r2SCAN + a Boltzmann size-effect model gives 6R-CaSi2 (R-3m) ((10-10) top surface, current along [-12-10], single crystal with fully diffuse surfaces) (remark: not checked against measurements; its bulk resistivity comes from a calculation that missed its lab check) a resistivity of a 5 nm wide square wire at 295 K of 79.0 μΩ cm, a resistivity of a 10 nm wide square wire at 295 K of 55.2 μΩ cm and a resistivity of a 20 nm wide square wire at 295 K of 41.7 μΩ cm. r2SCAN + a Boltzmann size-effect model predicts that face-centered cubic Rh (monocrystalline with (110) top facet, current flow in the plane of that facet and normal to [1-10], zero surface specularity) (remark: not checked against measurements) has a resistivity of a 5 nm wide square wire at 295 K of 12.5 μΩ cm, a resistivity of a 10 nm wide square wire at 295 K of 8.36 μΩ cm and a resistivity of a 20 nm wide square wire at 295 K of 6.32 μΩ cm. r2SCAN + a Boltzmann size-effect model gives Al3Ni (Pnma) ((011) top surface, current along [100], single crystal with fully diffuse surfaces) (remark: not checked against measurements; its bulk resistivity comes from a calculation that missed its lab check) a resistivity of a 5 nm wide square wire at 295 K of 52.3 μΩ cm, a resistivity of a 10 nm wide square wire at 295 K of 32.8 μΩ cm and a resistivity of a 20 nm wide square wire at 295 K of 23.0 μΩ cm. r2SCAN + a Boltzmann size-effect model predicts that WAlB MAB phase (monocrystalline with (111) top facet, current flow in the plane of that facet and normal to [10-1], zero surface specularity) (remark: not checked against measurements; its bulk resistivity comes from a calculation that missed its lab check) has a resistivity of a 5 nm wide square wire at 295 K of 194 μΩ cm, a resistivity of a 10 nm wide square wire at 295 K of 124 μΩ cm and a resistivity of a 20 nm wide square wire at 295 K of 88.9 μΩ cm. r2SCAN + a Boltzmann size-effect model gives Al2Y (Fd-3m) (averaged over orientations, single crystal with fully diffuse surfaces) (remark: not checked against measurements; its bulk resistivity comes from a calculation that missed its lab check) a resistivity of a 5 nm wide square wire at 295 K of 65.1 μΩ cm, a resistivity of a 10 nm wide square wire at 295 K of 46.4 μΩ cm, a resistivity of a 20 nm wide square wire at 295 K of 36.9 μΩ cm and a resistivity of a 50 nm wide square wire at 295 K of 31.4 μΩ cm. r2SCAN + a Boltzmann size-effect model gives ε1-Cu3Ge (Pmmn) ((001) top surface, current in that plane and perpendicular to [100], single crystal with fully diffuse surfaces, with the a axis shorter than b) (remark: not checked against measurements; its bulk resistivity comes from a calculation that missed its lab check) a resistivity of a 5 nm wide square wire at 295 K of 24.0 μΩ cm, a resistivity of a 10 nm wide square wire at 295 K of 15.8 μΩ cm and a resistivity of a 20 nm wide square wire at 295 K of 11.6 μΩ cm. r2SCAN + a Boltzmann size-effect model predicts that C15 TiCr$_{2}$ (grain-boundary-free, perfectly rough surfaces (p = 0), orientationally averaged) (remark: not checked against measurements; its bulk resistivity comes from a calculation that missed its lab check) has a resistivity of a 5 nm wide square wire at 295 K of 40.6 μΩ cm, a resistivity of a 10 nm wide square wire at 295 K of 27.3 μΩ cm, a resistivity of a 20 nm wide square wire at 295 K of 20.5 μΩ cm and a resistivity of a 50 nm wide square wire at 295 K of 16.4 μΩ cm. r2SCAN + a Boltzmann size-effect model gives orthorhombic Pd$_{2}$B (Pnnm) (single-crystalline, (101) top surface, I ∥ [010], specularity parameter p = 0 at all surfaces) (remark: not checked against measurements; its bulk resistivity comes from a calculation that missed its lab check) a resistivity of a 5 nm wide square wire at 295 K of 24.1 μΩ cm, a resistivity of a 10 nm wide square wire at 295 K of 16.1 μΩ cm and a resistivity of a 20 nm wide square wire at 295 K of 12.0 μΩ cm. r2SCAN + a Boltzmann size-effect model predicts that tetragonal Mg (I4/mmm) (single-crystalline, (110) top surface, I ∥ [1-11], specularity parameter p = 0 at all surfaces) (remark: not checked against measurements; in this method it relaxed into a higher symmetry; the lattice has imaginary phonons at 295 K in one or more functionals) has a resistivity of a 5 nm wide square wire at 295 K of 19.0 μΩ cm, a resistivity of a 10 nm wide square wire at 295 K of 11.2 μΩ cm and a resistivity of a 20 nm wide square wire at 295 K of 7.18 μΩ cm. r2SCAN + a Boltzmann size-effect model gives orthorhombic V$_{3}$B$_{4}$ (Immm) (single-crystalline, (011) top surface, I ∥ [100], specularity parameter p = 0 at all surfaces) (remark: not checked against measurements; its bulk resistivity comes from a calculation that missed its lab check) a resistivity of a 5 nm wide square wire at 295 K of 24.2 μΩ cm, a resistivity of a 10 nm wide square wire at 295 K of 16.1 μΩ cm and a resistivity of a 20 nm wide square wire at 295 K of 12.1 μΩ cm. PBEsol + a Boltzmann size-effect model gives hexagonal RhTe (P6$_{3}$/mmc) (grain-boundary-free, perfectly rough surfaces (p = 0), orientationally averaged) (remark: not checked against measurements; its bulk resistivity comes from a calculation that missed its lab check) a resistivity of a 5 nm wide square wire at 295 K of 41.0 μΩ cm, a resistivity of a 10 nm wide square wire at 295 K of 30.7 μΩ cm, a resistivity of a 20 nm wide square wire at 295 K of 25.7 μΩ cm and a resistivity of a 50 nm wide square wire at 295 K of 22.9 μΩ cm. r2SCAN + a Boltzmann size-effect model predicts that D022 Al$_{3}$Ti (I4/mmm) (D0_22 structure, (100) single crystal, in-plane transport perpendicular to [010], fully diffuse surface scattering (p = 0)) (remark: not checked against measurements; its bulk resistivity comes from a calculation that missed its lab check) has a resistivity of a 5 nm wide square wire at 295 K of 35.1 μΩ cm, a resistivity of a 10 nm wide square wire at 295 K of 23.2 μΩ cm and a resistivity of a 20 nm wide square wire at 295 K of 16.7 μΩ cm. r2SCAN + a Boltzmann size-effect model predicts that CsCl-type MgRh (Pm-3m) ((110) top surface, current in that plane and perpendicular to [001], single crystal with fully diffuse surfaces) (remark: not checked against measurements; its bulk resistivity comes from a calculation that missed its lab check) has a resistivity of a 5 nm wide square wire at 295 K of 21.4 μΩ cm, a resistivity of a 10 nm wide square wire at 295 K of 12.6 μΩ cm and a resistivity of a 20 nm wide square wire at 295 K of 8.23 μΩ cm. PBEsol + a Boltzmann size-effect model predicts that hexagonal NbAu$_{2}$ (P6/mmm) (single-crystalline, (10-11) top surface, I ∥ [-12-10], specularity parameter p = 0 at all surfaces) (remark: not checked against measurements; its bulk resistivity comes from a calculation that missed its lab check; the phonons aren't converged; the lattice has imaginary phonons at 295 K in one or more functionals) has a resistivity of a 5 nm wide square wire at 295 K of 74.6 μΩ cm, a resistivity of a 10 nm wide square wire at 295 K of 50.0 μΩ cm and a resistivity of a 20 nm wide square wire at 295 K of 37.1 μΩ cm. r2SCAN + a Boltzmann size-effect model predicts that YMgCu4 (F-43m) ((111) top surface, current along [10-1], single crystal with fully diffuse surfaces) (remark: not checked against measurements; its bulk resistivity comes from a calculation that missed its lab check) has a resistivity of a 5 nm wide square wire at 295 K of 38.1 μΩ cm, a resistivity of a 10 nm wide square wire at 295 K of 25.6 μΩ cm and a resistivity of a 20 nm wide square wire at 295 K of 19.3 μΩ cm. r2SCAN + a Boltzmann size-effect model predicts that cubic LiNi$_{2}$Si (Fm-3m) (monocrystalline with (110) top facet, current flow in the plane of that facet and normal to [1-10], zero surface specularity) (remark: not checked against measurements; its bulk resistivity comes from a calculation that missed its lab check) has a resistivity of a 5 nm wide square wire at 295 K of 20.0 μΩ cm, a resistivity of a 10 nm wide square wire at 295 K of 13.7 μΩ cm and a resistivity of a 20 nm wide square wire at 295 K of 10.2 μΩ cm.